Compound & Space group & Case & Method & Remark & Result \\
\hline
MnFeAl2Sn2 & P-4m2, no. 115 & - & DFT (PBE) & - & density of states within about 0.2 eV of the Fermi level 0.677 states/eV per atom; spin polarisation near the Fermi level -56.89 %; largest spin moment on one atom 2.095 μB \\
Ti3MoN2 & Imm2, no. 44 & (010) facet, d_slab = 8.3 Å & DFT (r2SCAN) & - & density of states within about 0.2 eV of the Fermi level 0.790 states/eV per atom \\
CaFe2PAs & I4mm, no. 107 & (100) facet, d_slab = 5.7 Å & DFT (PBE) & doubtful & density of states within about 0.2 eV of the Fermi level 0.925 states/eV per atom \\
CoCuSi2 & Pmc2_1, no. 26 & (010) facet, d_slab = 17.3 Å & DFT-LDA & - & density of states within about 0.2 eV of the Fermi level 0.442 states/eV per atom \\
Mn3Sn & P6_3/mmc, no. 194 & (0001) facet, d_slab = 8.6 Å & DFT (PBE) & - & density of states within about 0.2 eV of the Fermi level 1.071 states/eV per atom; spin polarisation near the Fermi level -10.68 %; largest spin moment on one atom 2.955 μB \\
C54 TiSi2 & - & (001) facet, d_slab = 8.5 Å & AM05 & - & density of states within about 0.2 eV of the Fermi level 0.739 states/eV per atom \\
AuSn2 & Fm-3m, no. 225 & - & DFT (PBE) & - & density of states within about 0.2 eV of the Fermi level 0.510 states/eV per atom; mean Fermi velocity 9.892 10⁵ m/s \\
Ta2VC3 & Immm, no. 71 & (010) facet, d_slab = 10.9 Å & DFT (PBEsol) & - & density of states within about 0.2 eV of the Fermi level 0.448 states/eV per atom \\
LaIr2Si2 & I4/mmm & - & DFT (PBEsol) & - & density of states within about 0.2 eV of the Fermi level 0.375 states/eV per atom \\
dhcp Co & - & (0001) facet, d_slab = 14.1 Å & DFT (PBEsol) & - & density of states within about 0.2 eV of the Fermi level 0.899 states/eV per atom; spin polarisation near the Fermi level -64.53 %; largest spin moment on one atom 1.763 μB \\
Ru2GaAl & P4/mmm, no. 123 & (110) facet, d_slab = 4.2 Å & WC & - & density of states within about 0.2 eV of the Fermi level 1.591 states/eV per atom \\
TiNbRu2 & P4/mmm, no. 123 & (110) facet, d_slab = 4.3 Å & DFT-LDA & - & density of states within about 0.2 eV of the Fermi level 0.852 states/eV per atom \\
1T'-MoTe2 & - & two-dimensional crystal, thickness of 3 layers & DFT-LDA & - & density of states within about 0.2 eV of the Fermi level 0.341 states/eV per atom \\
TiNbO4 & I-4m2, no. 119 & (100) facet, d_slab = 3.9 Å & DFT (PBE) & - & density of states within about 0.2 eV of the Fermi level 0.441 states/eV per atom \\
BaN2 & C2/c, no. 15 & (010) facet, d_slab = 8.7 Å & DFT (PBEsol) & - & density of states within about 0.2 eV of the Fermi level 0.531 states/eV per atom \\
TaNbC2 & C2/m, no. 12 & (010) facet, d_slab = 14.2 Å & DFT (PBE) & - & density of states within about 0.2 eV of the Fermi level 0.424 states/eV per atom \\
TiSi2-type TiGe2 & - & (001) facet, d_slab = 6.6 Å & DFT (PBE) & - & density of states within about 0.2 eV of the Fermi level 1.047 states/eV per atom \\
Zr2CSi & Pmc2_1, no. 26 & (010) facet, d_slab = 15.1 Å & DFT (r2SCAN) & - & density of states within about 0.2 eV of the Fermi level 0.370 states/eV per atom \\
LuNi2B2C & I4/mmm & (100) surface, 6.9 Å film & DFT (r2SCAN) & - & density of states within about 0.2 eV of the Fermi level 0.462 states/eV per atom \\
Sn2Si3C2Ge3 & Cm, no. 8 & (010) facet, d_slab = 7.5 Å & DFT-LDA & - & density of states within about 0.2 eV of the Fermi level 0.165 states/eV per atom \\
NbH & I4/mmm & (001) surface, 7.9 Å film & DFT-LDA & - & density of states within about 0.2 eV of the Fermi level 0.806 states/eV per atom \\
Ca2In & Pnma, no. 62 & (010) facet, d_slab = 8.0 Å & DFT (r2SCAN) & doubtful & density of states within about 0.2 eV of the Fermi level 0.810 states/eV per atom \\
PtSeTe & P3m1, no. 156 & (11-20) facet, d_slab = 5.9 Å & DFT (PBE) & doubtful & density of states within about 0.2 eV of the Fermi level 0.410 states/eV per atom \\
Ni3Al4 & C2/m, no. 12 & (110) facet, d_slab = 10.9 Å & DFT (PBEsol) & - & density of states within about 0.2 eV of the Fermi level 0.501 states/eV per atom \\
NiAl2 & Immm, no. 71 & (001) facet, d_slab = 8.0 Å & DFT (PBE) & - & density of states within about 0.2 eV of the Fermi level 0.558 states/eV per atom \\
orthorhombic TiNiSi & - & (100) facet, d_slab = 12.2 Å & DFT (PBE) & - & density of states within about 0.2 eV of the Fermi level 0.563 states/eV per atom \\
PdPtSbI & P3m1, no. 156 & (11-20) facet, d_slab = 6.3 Å & r2SCAN+SOC & doubtful & density of states within about 0.2 eV of the Fermi level 0.222 states/eV per atom \\
Ag3Sb & Pmmn, no. 59 & (100) facet, d_slab = 7.4 Å & PBEsol+D3 & - & density of states within about 0.2 eV of the Fermi level 0.314 states/eV per atom \\
L10 NiFe & P4/mmm & (110) surface, 7.0 Å film & DFT (PBEsol) & - & density of states within about 0.2 eV of the Fermi level 1.067 states/eV per atom; largest spin moment on one atom 2.882 μB \\
HfSi & - & (100) film, about 10 Å thick, with Pt for the outermost Hf & DFT (PBEsol) & - & density of states within about 0.2 eV of the Fermi level 0.454 states/eV per atom \\
W2CO & P3m1, no. 156 & (11-20) facet, d_slab = 5.9 Å & DFT (PBEsol) & - & density of states within about 0.2 eV of the Fermi level 0.403 states/eV per atom \\
La2HgPbSi2 & Imm2 & - & DFT-LDA & - & density of states within about 0.2 eV of the Fermi level 0.355 states/eV per atom \\